Computed values

| Compound | Symmetry | Case | Method | Remark | Result |
|---|---|---|---|---|---|
| otherwise clean GaN(10-10), with one In atom in the nearest like top site that isn't bonded to the site | - | reaction H* + H* → H2(g) (recombinative desorption) at two bonded surface atoms (Ga-H and N-H), 1.32 nm² cell | RPBE//r²SCAN+rVV10 | not checked against measurements | reaction energy with products at infinite separation 1.55 eV; reaction energy with products still adsorbed 1.61 eV; energy required to desorb the gaseous product -0.05 eV |
| isolated neutral Si–Cl atom pair | - | lowest electronic state found, spin-unrestricted | scalar-relativistic r²SCAN | - | expectation value of S² at a separation of 0.125 Å 0.75; expectation value of S² at a separation of 0.15 Å 0.75; expectation value of S² at a separation of 0.2 Å 0.75; expectation value of S² at a separation of 0.25 Å 0.75; expectation value of S² at a separation of 0.3 Å 0.76; expectation value of S² at a separation of 0.35 Å 0.75 |
| α-cristobalite SiO₂(101) with a surface NH₂ density of 4.9 nm⁻² | - | gain peak (mostly the symmetric C-H stretch of CH3 bonded to Si) in the infrared difference spectrum (after less before, reacting groups only, field normal to the surface, 20 cm-1 line width) of the step N-H* + SiMe3(NMe2) → N-SiMe3* + HNMe2, 1.6 nm² cell | r²SCAN+rVV10 | not checked against measurements; one of several forms of this termination; the product may have lower forms | height-matched single-line IR intensity gained per simulation cell 7.0 km/mol |
| amorphous mixed oxide of indium, gallium and zinc in the atomic proportions 2:1:3 | - | O atom (bonded to 3 In and 1 Zn; to 3 In and 2 Zn without the defect; 3.16 Å from the defect) at an O vacancy (charge 0; the missing O was bonded to 1 In and 2 Zn; nearest metals In at 1.2 Å, Zn at 2.3 Å, Zn at 2.4 Å, In at 3.0 Å and Zn at 3.1 Å) | LAK on r²SCAN geometries | such values missed their lab check; a learned potential made the glass; includes a lasting rearrangement of the glass | ¹⁷O NMR quadrupolar coupling parameter C_Q 2.10 MHz |
| Hf | No. 194 | interstitial oxygen (Oᵢ) diffusion, in the fastest direction, nearly isotropic, under 1 bar of O2, as if the solution stayed dilute and no compound formed | PBEsol + harmonic transition-state theory on rescaled r²SCAN geometries and vibrations | the same calculation in r2SCAN missed its lab check on diffusivities; beyond the dilute limit, so only a formal value | log₁₀[Φ/(atoms m⁻¹ s⁻¹)] at 100 °C 64.9; log₁₀[Φ/(atoms m⁻¹ s⁻¹)] at 400 °C 44.0; log₁₀[Φ/(atoms m⁻¹ s⁻¹)] at 800 °C 34.3 |
| CaCu5-type YCu₅ | - | r2SCAN structure | PBEsol + Boltzmann transport with a constant relaxation time | the same calculation in r2SCAN missed its lab check on Hall coefficients for a constant mean free path; so anisotropic that a polycrystal's value can lie far from the mean | ordinary Hall coefficient for B ∥ a and ωcτ ≪ 1 at 295 K (RH < 0 for electrons) -0.735 ×10⁻¹⁰ m³/C; ordinary Hall coefficient R0 in the low-field limit (T = 295 K, H ∥ c, negative for electrons) -4.95 ×10⁻¹⁰ m³/C; low-field ordinary Hall constant at 295 K, averaged over field directions (positive if hole-like) -2.14 ×10⁻¹⁰ m³/C |
| Ti₂N | No. 136 | point defect Cᵢ, another low site, C next to 6 Ti, 1.78 Å from the nearest ideal Ti site | r2SCAN | not checked against measurements; the lowest interstitial has a host atom off its site, which may take a high barrier to reach | relative energy (above r2SCAN's most stable site, which has C next to 6 Ti, host N displaced off the lattice sites; without zero-point energy) 0.09 eV |
| Ru(0001) with no preadsorbed species | - | band of the torsion of CH3 bonded to Ru and Si (2 modes per cell) at the reacting site before the step Cl* + SiMe3* → SiMe3Cl (earlier: SiMe3Cl dissociates at its bond to Cl), 1.0 nm² cell | rev-vdW-DF2 | not checked against measurements | integrated IR absorption intensity per cell, polarised along the surface normal 5.8 km/mol |
| amorphous indium-gallium oxide (3:1 In:Ga) | - | O atom (bonded to 3 In and 1 Ga at 1.86 to 2.38 Å), defect-free, quenched sample 3 | LAK on r²SCAN geometries | such values missed their lab check; a learned potential made the glass | ¹⁷O NMR quadrupolar coupling parameter C_Q 1.85 MHz |
| wurtzite GaN with Mg on 4.17% of the cation sites and Sn on 4.17% of the cation sites | - | stress-free, one quasi-random Ga44Mg2Sn2N48 cell | r²SCAN+rVV10 | - | ECN(Ga) 4.0; mean bond length at Ga sites 1.946 Å; ECN(Mg) 4.0; mean bond length at Mg sites 2.041 Å; ECN(Sn) 4.0; mean bond length at Sn sites 2.047 Å |
| SrNi₂P₄ | No. 70 | r2SCAN structure, axes a < b < c | LAK + Boltzmann transport with a constant relaxation time | the same calculation in r2SCAN missed its lab check on Hall coefficients for a constant mean free path | ordinary Hall coefficient for B ∥ a and ωcτ ≪ 1 at 295 K (RH < 0 for electrons) 0.652 ×10⁻¹⁰ m³/C; ordinary RH (B ∥ b, B → 0, 295 K) -6.60 ×10⁻¹⁰ m³/C; ordinary Hall coefficient R0 in the low-field limit (T = 295 K, H ∥ c, negative for electrons) 5.03 ×10⁻¹⁰ m³/C; low-field ordinary Hall constant at 295 K, averaged over field directions (positive if hole-like) -0.306 ×10⁻¹⁰ m³/C |
| face-centred cubic rhodium (111) surface carrying one nitrogen adatom per surface cell | - | 100 Å² surface cell | r2SCAN | not checked against measurements | share of surface-reflected electrons that conserve k∥ 0.62; fraction of electrons reflected into a different band 0.38 |